[B3LYP-D4/C-PCM] TS1 for aqueous H3PO4 cleavage of the Ge-N bond in GeF3-NH2, a cluster for the oxidised Ge nitride surface, 3 further explicit waters, etchant at 1 mol/L, associative path; at this point: Ge-O forms and H transfer: Ge–N distance to the leaving group = 1.806 Å, imaginary frequency (absolute value) = 39 cm^-1, forming Ge–O bond distance = 3.372 Å, forming bond–leaving group bond angle = 71 deg
[HSE] monoclinic ZrO2 (P21/c), Ga_Zr–C_O, charge +2, spin 1/2, on the O site with 3 Zr at a mean 2.09 Å, about C1 symmetry, nucleus: Zr with 7 O at 2.05 to 2.28 Å, 3.11 Å from the atom with the most spin (remark: the isotropic part is numerically unsure by about 3 MHz; the isotropic part lacks core polarization): ⁹¹Zr principal hyperfine coupling constant of smallest magnitude = -9.01 MHz, A(⁹¹Zr) principal value (middle in magnitude) = -9.51 MHz, largest-magnitude principal value of the ⁹¹Zr hyperfine tensor = -14.0 MHz
[rev-vdW-DF2] SiHCl3 adsorbed on Si-terminated IrSi(011) (axes b < a < c) precovered with 7.6 Cl per nm², 1.57 nm² cell (remark: this method missed its lab check on clean surfaces): binding energy to the surface (negative if bound) = -0.32 eV, adsorption energy relative to that on the clean surface (positive = destabilized) = 0.16 eV
[r²SCAN] amorphous In-Ga oxide (In:Ga = 2:1), In atom (bonded to 5 O; 2.95 Å from the defect) at interstitial H (charge +1; as a hydroxyl; nearest metals Ga at 2.2 Å, Ga at 2.5 Å, In at 2.7 Å, In at 2.8 Å and Ga at 2.8 Å) (remark: such values missed their lab check, which had only other elements; a learned potential made the glass): QCC C_Q for In-115 = -131 MHz, asymmetry ηQ of the quadrupole coupling tensor = 0.38
[HSE] Si-site vacancy close to the interface of a HfO2/SiO2 bilayer on Si(110), 2.8 Å into the Si from interface 1, the upper (110) face of Si against SiO2, at a site bonded to 4 Si (remark: one site in one model; a metastable level; includes a wider rearrangement of the stack; not converged with the cell's size; this method missed its lab check): trap energy ET − EV for the +2/+1 transition, referenced to the Si valence band = 0.05 eV, EC − Et (+2/+1, Si) = 1.07 eV, (+2/+1) charge transition level above the VBM of amorphous SiO2 = 3.60 eV, E_CBM(a-SiO2) − ε(+2/+1) = 3.87 eV, (+2/+1) charge transition level above the VBM of amorphous HfO2 = 2.91 eV, E_CBM(a-HfO2) − ε(+2/+1) = 2.64 eV
[HSE] monoclinic HfO2 (P21/c), Li_i–Sr_Hf, charge 0, spin 1/2, about C1 symmetry, nucleus: O with 3 Hf at 2.03 to 2.13 Å, 2.77 Å from the atom with the most spin (remark: this charge is never the stable one; the sign means little, as η is near 1): ¹⁷O CQ = -0.72 MHz, asymmetry of the EFG tensor = 0.93
[HSE] wurtzite ZnO with Mn on 33.3% of the cation sites, stress-free, one quasi-random Zn32Mn16O48 cell (remark: this method missed its lab check; an electronic state is unsure): calculated energy band gap (counting any defect levels) = 1.09 eV
[ωB97M-V/C-PCM//B3LYP-D4] Ge-O bond breaking by HF2⁻(aq) in GeO2 modeled as a GeF3-OGe(OH)3 cluster, 3 further explicit waters, etchant at 1 mol/L, an alternative to the lowest path found, associative path (remark: this method missed its lab check; rough, as a constrained structure stands in for a saddle): Δ‡G at 25 °C (greatest increase from the reactants or any preceding local minimum) = 57.5 kJ/mol